[r2SCAN+rVV10] one Mn atom on a free-standing 1H-MoTe2 sheet with an isolated Mo vacancy, at the saddle point for penetration through the sheet (remark: the spin state depends on the k-mesh): Hirshfeld-partitioned spin magnetization on Mn = 5.05 μ_B, net magnetic moment (spin) = 9 μ_B